DFT results

When FeB-type ThSi is calculated with r2SCAN+rVV10, the K0 is 101 GPa.

We ran r2SCAN, harmonic on RbZn4P3 [P4/mmm] and found that its lowest Γ-point optical phonon frequency (r2SCAN, negative if imaginary) is 55 cm⁻¹, its max. phonon frequency at q = 0 (r2SCAN, without NAC) is 320 cm⁻¹, its lowest r2SCAN vibrational frequency among modes that double the unit cell (negative for an imaginary mode) is 25 cm⁻¹, its wavenumber of the largest imaginary mode at the r²SCAN level (written as negative, 0 if absent) is 0 cm⁻¹, its maximum phonon frequency (r2SCAN) is 326 cm⁻¹ and its mean vibrational frequency from the r²SCAN functional is 164 cm⁻¹.

When Y6UO12 [R-3] is calculated with HSE06, the calculated bandgap energy is 3.76 eV.

When La2GeS [I41/amd] is calculated with r2SCAN, the theoretical density is 5.59 g/cm^3, the E_hull (compound itself excluded from the hull) is -11 meV/atom, the atomization energy per atom is 5.42 eV per atom and the density of states at the Fermi level is 0.19 per eV per atom.

We ran r2SCAN+rVV10 on Ag2CdGeSe4 [I-4] and found that its theoretical density is 5.71 g/cm^3, its E_hull (compound itself excluded from the hull) is 10 meV/atom and its atomization energy per atom is 3.15 eV per atom.

We ran r2SCAN on the (105) face of dysprosium manganese silicide DyMn2Si2 [I4/mmm] and found that its E_surf is 1.80 J/m2.

We ran r2SCAN, against HSE06's band edges on Cu_i in pseudowollastonite-type SrGeO3 and found that its donor level below the CBM is 0.88 eV, its distance of the deepest charge transition level from the closer band edge is 1.73 eV and its energy of the defect's acceptor level (E_VBM = 0) is 4.40 eV.

When the (110) surface of ZrPd4Au4 [I4/mmm] is calculated with r2SCAN (remark: on (110), S next to Pd, H to Au and Pd), the r2SCAN energy of H2S fragments coadsorbed on neighboring sites is -0.78 eV.

When Ba2CaTi3O9 [P4/mmm] is calculated with r2SCAN+rVV10, the conduction-band density of states effective mass is 2.05 m_0, the m*_DOS,h is 5.45 m_0, the minimum energy separation to the next conduction band for states near the CBM is 0.00 eV, the effective electron mass mn* in the direction of lowest mass is 0.65 m_0, the effective electron mass mn* in the direction of largest mass is 0.90 m_0 and the energy separation between the CBM and the opposite-spin conduction band edge is 0.00 eV.

When Mn2P5O16 [P2/c] is calculated with r2SCAN, the theoretical density is 2.83 g/cm^3, the E_hull (compound itself excluded from the hull) is 10 meV/atom and the atomization energy per atom is 5.23 eV per atom.

When the barium magnesium gallium nitride BaMg2Ga2N4 [P4/m] is calculated with r2SCAN, the V/N is 13.4 Å³/atom.

When Li3SbS4 [Pmn21] is calculated with a calculation of effective masses (r2SCAN on HSE06+D3's structure, without spin-orbit coupling), the energy separation between the CBM and the opposite-spin conduction band edge is 0.00 eV, the energy separation to the next conduction band at the CBM is 0.36 eV, the minimum splitting between the top two valence bands near the VBM is 0.00 eV, the lowest hole effective mass in any crystal direction is 1.75 m_0, the hole effective mass in the heaviest direction is 3.58 m_0 and the energy separation between the VBM and the opposite-spin valence band edge is 0.00 eV.

We ran r2SCAN+rVV10 on Hf2TiN [P63/mmc] and found that its formation energy per atom is -1.00 eV per atom.

We ran r2SCAN on the (001) face of zirconium zinc oxide Zr3ZnO [Cmcm] and found that its E_surf is 1.93 J/m2.

We ran RPBE on the (100) surface of Fe13Ge3 [Pm-3m] (remark: on the Fe side of (100), next to Fe) and found that its activation barrier Ea for dissociating gaseous N2 on the surface, calculated with the RPBE functional is 1.02 eV, its activation barrier Ea for N2(ads) dissociation calculated with the RPBE functional is 1.26 eV, its N2 dissociation TS energy (RPBE) is 1.02 eV and its E_ads(dissociated N2, adjacent fragments, RPBE) is 0.23 eV.

When CsCl-type CsAu [Pm-3m] is calculated with r2SCAN, the net magnetic moment μ is 0.00 μ_B/atom.